Q: What does RPBE give for Ge2SiC (space group P3m1, no. 156)?
A: The electronic density of states near the Fermi level (within about 0.2 eV) is 0.142 states/eV per atom.

Q: What does PBE+D3(BJ) give for an atomically thin sheet of HgPBr (space group Cm, no. 8) (2-layer)?
A: The electronic density of states near the Fermi level (within about 0.2 eV) is 0.159 states/eV per atom.

Task: estimate the rev-vdW-DF2 result for a (110)-oriented TiWRh2 surface (space group P4/mmm, no. 123) (3.9-Å-thick slab) (remark: doubtful).
Answer: electronic density of states near the Fermi level (within about 0.2 eV) 0.570 states/eV per atom

Task: estimate the DFT (PBE) result for the (110) surface of TiHfCN (space group P4/mmm) (6.7 Å film).
Answer: electronic density of states near the Fermi level (within about 0.2 eV) 0.272 states/eV per atom

Task: estimate the DFT (r2SCAN) result for a (100)-oriented LiFeAs surface (space group P4/nmm, no. 129) (7.6-Å-thick slab).
Answer: electronic density of states near the Fermi level (within about 0.2 eV) 0.452 states/eV per atom, spin polarization near EF 22.15 % and highest spin moment of any atom 2.523 Bohr magnetons

Q: What does r2SCAN+D3(BJ) give for an atomically thin sheet of In2GaSeS3 (space group P3m1, no. 156) (1-layer)?
A: The electronic density of states near the Fermi level (within about 0.2 eV) is 0.423 states/eV per atom.

Q: What does DFT (PBE) give for the (11-20) surface of SnSi4C3Ge2 (space group R3m) (7.0 Å film)?
A: The electronic density of states near the Fermi level (within about 0.2 eV) is 0.205 states/eV per atom.

Task: estimate the AM05 result for a thin (110)-oriented layer of TiFe (thickness t ≈ 12 Å).
Answer: electronic density of states near the Fermi level (within about 0.2 eV) 0.726 states/eV per atom

Task: estimate the DFT (PBEsol) result for a (10-10)-oriented W2Mo surface (space group P-3m1, no. 164) (7.7-Å-thick slab).
Answer: electronic density of states near the Fermi level (within about 0.2 eV) 0.884 states/eV per atom

Task: estimate the WC result for a thin (001)-oriented layer of LuBi (thickness t ≈ 12 Å).
Answer: electronic density of states near the Fermi level (within about 0.2 eV) 0.141 states/eV per atom

Q: What does DFT (PBEsol) give for the (001) surface of WMo2 (space group I4/mmm) (14.1 Å film)?
A: The electronic density of states near the Fermi level (within about 0.2 eV) is 0.812 states/eV per atom.

Task: estimate the PW91 result for a (100)-oriented Sc2Ni2Sn surface (space group P4/mbm, no. 127) (7.1-Å-thick slab).
Answer: electronic density of states near the Fermi level (within about 0.2 eV) 0.748 states/eV per atom

Q: What does PBE+D3(BJ) give for a sheet of ReSSe (space group P-3m1) (4 layers)?
A: The electronic density of states near the Fermi level (within about 0.2 eV) is 0.663 states/eV per atom.

Q: What does DFT-LDA give for a (010)-oriented MnCoSi surface (space group Pnma, no. 62) (5.3-Å-thick slab)?
A: The electronic density of states near the Fermi level (within about 0.2 eV) is 0.827 states/eV per atom, the spin polarization near EF is -36.90 % and the highest spin moment of any atom is 2.842 Bohr magnetons.

Task: estimate the PBE+D3(BJ) result for Cu2Sb (space group P4/nmm).
Answer: electronic density of states near the Fermi level (within about 0.2 eV) 0.308 states/eV per atom

Task: estimate the rev-vdW-DF2 result for an atomically thin sheet of TaSnSe4 (space group P2/m, no. 10) (2-layer).
Answer: electronic density of states near the Fermi level (within about 0.2 eV) 0.404 states/eV per atom

Task: estimate the DFT (r2SCAN) result for a (0001)-oriented Sc3Al surface (space group P63/mmc, no. 194) (5.0-Å-thick slab).
Answer: electronic density of states near the Fermi level (within about 0.2 eV) 1.439 states/eV per atom

Task: estimate the DFT (PBE) result for a thin (110)-oriented layer of Ni (about 7 Å thick, with platinum in place of the outermost nickel).
Answer: electronic density of states near the Fermi level (within about 0.2 eV) 1.671 states/eV per atom, spin polarization near EF -55.48 % and highest spin moment of any atom 0.759 Bohr magnetons

Task: estimate the DFT-LDA result for the (010) surface of Nb2AsP (space group Imm2) (5.2 Å film).
Answer: electronic density of states near the Fermi level (within about 0.2 eV) 0.958 states/eV per atom

Task: estimate the DFT (PBE) result for TaNbAsP (space group Imm2).
Answer: electronic density of states near the Fermi level (within about 0.2 eV) 0.152 states/eV per atom and mean Fermi speed 3.473 10⁵ m/s

Q: What does DFT (PBEsol) give for HfTi2N2O (space group I4mm)?
A: The electronic density of states near the Fermi level (within about 0.2 eV) is 0.463 states/eV per atom, the G_Hill is 134.4 GPa, the Young's modulus (Voigt–Reuss–Hill average) is 344.7 GPa, the C11 is 464.4 GPa, the C12 is 242.2 GPa and the C13 is 117.1 GPa.

Task: estimate the DFT-LDA result for a (010)-oriented PtGe2 surface (space group Pnnm, no. 58) (9.3-Å-thick slab).
Answer: electronic density of states near the Fermi level (within about 0.2 eV) 0.602 states/eV per atom

Task: estimate the DFT (PBE) result for a (110)-oriented ordered Zr0.5Ti0.5Si2 surface (space group F222, no. 22) (4.3-Å-thick slab).
Answer: electronic density of states near the Fermi level (within about 0.2 eV) 0.465 states/eV per atom

Q: What does DFT (PBEsol) give for a (101)-oriented CuAl2-type Zr2Rh surface (4.2-Å-thick slab)?
A: The electronic density of states near the Fermi level (within about 0.2 eV) is 1.242 states/eV per atom.

Q: What does DFT-LDA give for a (010)-oriented ordered W0.75Mo0.25 surface (space group Cmmm, no. 65) (6.7-Å-thick slab)?
A: The electronic density of states near the Fermi level (within about 0.2 eV) is 0.921 states/eV per atom.

Q: What does DFT (PBE) give for the (010) surface of WMoGe2Si2 (space group Amm2) (4.6 Å film)?
A: The electronic density of states near the Fermi level (within about 0.2 eV) is 0.698 states/eV per atom.

Task: estimate the AM05 result for the (10-10) surface of CoNi (space group R-3m) (4.2 Å film).
Answer: electronic density of states near the Fermi level (within about 0.2 eV) 1.429 states/eV per atom, spin polarization near EF -78.21 % and highest spin moment of any atom 1.845 Bohr magnetons

Q: What does DFT (PBE) give for the (100) surface of Ni2AlSb (space group Pmn21) (5.8 Å film)?
A: The electronic density of states near the Fermi level (within about 0.2 eV) is 0.595 states/eV per atom.

Q: What does DFT (PBE) give for a (001)-oriented ZnBi surface (space group Pbca, no. 61) (12.4-Å-thick slab)?
A: The electronic density of states near the Fermi level (within about 0.2 eV) is 0.188 states/eV per atom.

Q: What does DFT-LDA give for a thin (11-20)-oriented layer of AgAl (about 9 Å thick, with tin in place of the outermost aluminum) (remark: doubtful)?
A: The electronic density of states near the Fermi level (within about 0.2 eV) is 0.408 states/eV per atom.

Task: estimate the DFT (PBEsol) result for a thin (111)-oriented layer of Au (about 7 Å thick, with nickel in place of the outermost gold).
Answer: electronic density of states near the Fermi level (within about 0.2 eV) 2.172 states/eV per atom, spin polarization near EF -81.27 % and highest spin moment of any atom 0.688 Bohr magnetons

Task: estimate the RPBE result for a (010)-oriented CoNiGe2 surface (space group Pmn21, no. 31) (5.3-Å-thick slab).
Answer: electronic density of states near the Fermi level (within about 0.2 eV) 1.056 states/eV per atom